When the seventh transition state in the aqueous cleavage of the Ge-O bond of GeCl3-OGeH3 (a cluster model of GeO2) by H2O2 (keeping its O-O bond) (3 further explicit waters, etchant at 1 mol/L, associative path; at this point: Ge-O breaks) is calculated with ωB97M-V/SMD//B3LYP-D4, the intrinsic atomic orbital charge on the central Ge is 1.24 e and the intrinsic atomic orbital charge on the leaving O is -0.83 e.
We ran ωB97M-V/SMD//B3LYP-D4 on the second transition state for Ge–Si bond cleavage in GeH2(SiH3)-SiH3 (SiGe cluster model) by NH3 in aqueous solution (3 further explicit waters, etchant at 1 mol/L, direct path with no adduct; at this point: 2 H transfers) and found that its intrinsic atomic orbital charge on the central Ge is 0.57 e and its intrinsic atomic orbital charge on the leaving Si is 0.03 e.
When the intermediate species in Ge–Si bond rupture through attack of NH2O⁻ on GeH2(SiH3)-SiH3 (a molecular model of SiGe) in aqueous medium (3 further explicit waters, etchant at 1 mol/L, direct path with no adduct; at this point: with the bond broken and a new group on the center) is calculated with ωB97M-V/SMD//B3LYP-D4, the intrinsic atomic orbital charge on the central Ge is 0.62 e, the intrinsic atomic orbital charge on the leaving Si is -0.29 e and the Ge-O Wiberg bond order (new bond) is 0.66.
When the second intermediate in the aqueous oxidation of the Ge-Si bond of Ge(SiH3)(OH)2-SiH3 (a cluster model of SiGe) by H2O2 with F⁻ (3 further explicit waters, etchant at 1 mol/L, its parts already together, multistep oxidation; at this point: with the bond broken and nothing in its place) is calculated with ωB97M-V/SMD//B3LYP-D4, the intrinsic atomic orbital charge on the central Ge is 0.41 e and the intrinsic atomic orbital charge on the leaving Si is 1.07 e.